r2SCAN meta-GGA gives a neutral tungsten-on-tellurium antisite defect (WTe) (site 2 of 2) in W3NbSe6Te2 in P3m1, #156 (36-atom host supercell, chemical potentials taken from the elemental phases) (remark: doubtful: it includes the strain energy of another functional's geometry) a defect formation energy of 4.00 eV.
r²SCAN+SOC gives La2NBi in P4/nmm, #129 a density of states within about 0.2 eV of the Fermi level of 0.095 states/eV per atom.
BLYP predicts that a (11-20) slab of Ni3Ga2Al intermetallic in P-3m1, #164 (8.1 Å thick) has a work function of 4.37 eV.
r²SCAN+D3(BJ) gives a nitrogen-on-oxygen substitution (NO) in barium gold oxide (BaAuO2) in P63/mmc, #194 (site fraction 1/16) a density of states within about 0.4 eV of the Fermi level of 1.093 states/eV per atom.
r2SCAN meta-GGA predicts that Si substituting for In in AgInTe2 in P-4m2 (1 in 8) has a lattice constant a of 4.548 Å, a lattice constant c of 6.523 Å, a mean distance from the doped site to its 4 nearest neighbours of 2.600 Å and a change in volume per atom of -0.898 %.
rVV10 predicts that an arsenic-on-tellurium substitution (AsTe) (next to 1 Sn, 1 Ti and 1 Zr) in zirconium titanium tin telluride (Zr2TiSnTe8) in P2/m, #10 (site fraction 1/16) has a substitution energy of 0.84 eV.
DFT (PBEsol) gives a neutral V vacancy (site 2 of 2) in RbVSe2 in Fddd (32-atom cell) a density of states within about 0.4 eV of the Fermi level of 0.423 states/eV per atom, a spin polarisation near the Fermi level of -19.15 %, a net spin moment of the cell of 2.985 μB and a largest spin moment on one atom of 0.642 μB.
DFT-LDA gives a neutral vacancy on the indium sublattice (VIn) (site 2 of 3) in Ca2RhIn8 intermetallic in P4/mmm, #123 (33-site supercell) a density of states within about 0.4 eV of the Fermi level of 0.451 states/eV per atom.
DFT (PBEsol) gives a (100) slab of titanium niobium germanide (TiNb2Ge2) in P4/mbm, #127 (6.7 Å thick) a work function of 4.14 eV.
MACE-MPA-0 (machine-learned potential) predicts that PdNi2Sn4 intermetallic in R-3m, #166 (remark: without LO-TO splitting) has a top optical phonon of 192 cm-1.
HSEsol predicts that a neutral arsenic-on-phosphorus antisite defect (AsP) in Y8As4P3S in R-3m, #166 (32-site supercell) has a density of states within about 0.4 eV of the Fermi level of 0.147 states/eV per atom.
HSE06 hybrid DFT predicts that Cd3Se2Te in Imm2 has a calculated band gap of 1.30 eV.
HSE06 hybrid DFT predicts that a tin-on-indium substitution (SnIn) in scandium indium aluminum carbide (Sc2InAlC) in P4/mmm, #123 (site fraction 1/6) has a substitution energy of -0.26 eV.
r2SCAN meta-GGA gives a neutral vacancy on the copper sublattice (VCu) (12-fold site) in AuCu2 intermetallic in P63/mmc, #194 (36-site supercell) a density of states within about 0.4 eV of the Fermi level of 0.297 states/eV per atom.
PET-OMat-S (machine-learned potential) predicts that a (0001) slab of Ni3Cu2Al intermetallic in P-3m1, #164 (12.3 Å thick) has a surface energy of 1.91 J/m2.
rev-vdW-DF2 predicts that TaWMo intermetallic in Fmm2, #42 has a calculated band gap of 0.00 eV.